Computed values

We ran HSE on IrRh3 (space group Pm-3m, #221) and found that its average volume per atom is 13.6 Å^3/atom.
When Hf2CrMn3 (space group R-3m) (-1.5% uniaxial strain along [1-100]) is calculated with GGA-PBEsol, the frequency of the lowest Γ-point optical mode (negative values denote imaginary frequencies) is 143.0 cm-1.
When PRbSn (space group R3m, #160) is calculated with PBEsol+D3(BJ), the electron band mass is 0.34 mₑ.
We ran HSE12+SOC on Al2BaO9Sr2Zr (space group P-3m1, #164) ((0001)-plane biaxial strain: +0.5%) and found that its average volume per atom is 12.2 Å^3/atom.
When NiRuSc2 (space group Fm-3m, #225) is calculated with GGA-PBEsol, the C44 is 61.86 GPa, the Poisson's ratio (Hill) is 0.312, the polycrystalline longitudinal elastic wave velocity vl is 5.741 km s⁻¹, the speed of sound (shear waves, polycrystal) is 2.999 km s⁻¹ and the Debye temperature from elastic constants is 400.2 K.
We ran PET-OMAD-S (machine-learned potential) on STe4Zn5 (space group Imm2, #44) (remark: without LO-TO splitting) and found that its highest Γ-point phonon frequency is 294 cm-1.
We ran GGA-PBEsol on Al6As5Sb (space group P3m1, #156) ((0001)-plane biaxial strain: -3%) and found that its calculated band gap is 0.00 eV.
We ran GW (G₀W₀@HSE06) on AsBSi2 (space group I-42d, #122) and found that its calculated band gap is 0.76 eV.